At the PET-OMat-S (machine-learned potential) level, CoAlSi (Pnma) shows a shear modulus (VRH average) of 76.16 GPa, an aggregate Young's modulus Y (VRH) of 191.6 GPa, a Voigt-Reuss-Hill Poisson ratio ν_VRH of 0.258, a longitudinal wave velocity of the polycrystalline aggregate of 7.088 km/s, a transverse sound velocity v_t of the polycrystalline aggregate of 4.048 km/s and a θ_D from the mean sound velocity of 561.4 K.
According to PET-OMAD-S (machine-learned potential), SrLaAgSe3 (C2/m) has a shear modulus (VRH average) of 16.98 GPa, an aggregate Young's modulus Y (VRH) of 44.63 GPa, a Voigt-Reuss-Hill Poisson ratio ν_VRH of 0.314, a longitudinal wave velocity of the polycrystalline aggregate of 3.285 km/s, a transverse sound velocity v_t of the polycrystalline aggregate of 1.711 km/s and a θ_D from the mean sound velocity of 189.4 K.
At the DFT (r2SCAN) level, MgLi2GeS4 (I-42m) shows a shear modulus (VRH average) of 20.06 GPa, an aggregate Young's modulus Y (VRH) of 52.35 GPa, a C11 of 66.34 GPa, a C12 of 43.74 GPa and a C13 of 33.59 GPa.
According to DFT-PBEsol, Ba2SrSb2 (P-3m1) has a shear modulus (VRH average) of 12.50 GPa, an aggregate Young's modulus Y (VRH) of 32.81 GPa, a C11 of 47.86 GPa, a C12 of 26.32 GPa and a C13 of 17.30 GPa.
At the DFT-PBEsol level, Ba2CoHgO4 (P2/m) shows a shear modulus (VRH average) of 14.63 GPa, an aggregate Young's modulus Y (VRH) of 40.11 GPa, a maximum local spin moment of 2.347 Bohr magnetons, a Voigt-Reuss-Hill Poisson ratio ν_VRH of 0.371, a longitudinal wave velocity of the polycrystalline aggregate of 3.587 km/s and a transverse sound velocity v_t of the polycrystalline aggregate of 1.623 km/s.
According to EAM (force field), Pt3Ag5 (P4/mmm) has a shear modulus (VRH average) of 39.77 GPa, an aggregate Young's modulus Y (VRH) of 108.1 GPa, an energy per atom referenced to the R-3m structure of -191.8 meV/atom, a Voigt-Reuss-Hill Poisson ratio ν_VRH of 0.359, a longitudinal wave velocity of the polycrystalline aggregate of 3.536 km/s and a transverse sound velocity v_t of the polycrystalline aggregate of 1.658 km/s.
According to PET-OMAD-S (machine-learned potential), Ti4AlC2Te (P-6m2) has a shear modulus (VRH average) of 87.91 GPa, an aggregate Young's modulus Y (VRH) of 216.4 GPa, a C11 of 249.4 GPa, a C12 of 78.76 GPa, a C13 of 83.06 GPa and a C33 of 218.8 GPa.
According to SevenNet-l3i5 (machine-learned potential), Li2ZnGeS4 (I-42m) has a shear modulus (VRH average) of 18.81 GPa, an aggregate Young's modulus Y (VRH) of 49.42 GPa, a C11 of 61.99 GPa, a C12 of 42.13 GPa, a C13 of 32.83 GPa and a C33 of 59.35 GPa.
At the rVV10 level, GeS2 (P42/nmc) shows a shear modulus (VRH average) of 17.40 GPa, an aggregate Young's modulus Y (VRH) of 44.77 GPa, a C11 of 134.8 GPa, a C12 of 1.17 GPa and a C13 of 16.73 GPa. As measured, GeS2 (amorphous) has a shear modulus of 8.9 GPa and a Young's modulus of 20 GPa.
At the SevenNet-l3i5 (machine-learned potential) level, Sr2AgAuO4 (C2/m) shows a shear modulus (VRH average) of 29.47 GPa, an aggregate Young's modulus Y (VRH) of 78.07 GPa, a Voigt-Reuss-Hill Poisson ratio ν_VRH of 0.325, a longitudinal wave velocity of the polycrystalline aggregate of 4.050 km/s, a transverse sound velocity v_t of the polycrystalline aggregate of 2.063 km/s and a θ_D from the mean sound velocity of 271.4 K.
At the MACE-MPA-0 (machine-learned potential) level, SrFeAl2 (Cmcm) (remark: not the ground state) shows a shear modulus (VRH average) of 32.10 GPa, an aggregate Young's modulus Y (VRH) of 79.18 GPa, a Voigt-Reuss-Hill Poisson ratio ν_VRH of 0.234, a longitudinal wave velocity of the polycrystalline aggregate of 4.891 km/s, a transverse sound velocity v_t of the polycrystalline aggregate of 2.884 km/s and a θ_D from the mean sound velocity of 343.6 K.
According to DFT (r2SCAN), Cd2GeTe4 (I-42m) has a shear modulus (VRH average) of 11.77 GPa, an aggregate Young's modulus Y (VRH) of 30.50 GPa, a C11 of 38.40 GPa, a C12 of 13.23 GPa and a C13 of 22.07 GPa.